Calculated properties

Task: estimate the r2SCAN+rVV10 result for Zn3BeTe4 (I-42m) (at 300 K).
Answer: frequency below which heat is carried (50%) 33 cm-1 and frequency below which heat is carried (90%) 77 cm-1

Task: estimate the r2SCAN+rVV10 result for Ni1 P2 S6 (#5) (for T = 300 K).
Answer: lattice thermal conductivity (a) 12 W/(m K), lattice thermal conductivity (b) 11 W/(m K) and lattice thermal conductivity (c) 3.2 W/(m K)

Task: estimate the r2SCAN+rVV10 result for H3 S1 Tl1 (#26).
Answer: highest phonon frequency 4317 cm-1 and highest longitudinal phonon frequency at gamma 4317 cm-1

Task: estimate the r2SCAN+rVV10 result for As1 Ge1 S1 (#52).
Answer: highest phonon frequency 416 cm-1, mean phonon frequency 204 cm-1, Debye temperature of the mean phonon frequency 392 K, widest phonon gap 61 cm-1, zero point energy 38.0 meV/atom and isochoric specific heat at 298 K 0.377 J/(g K)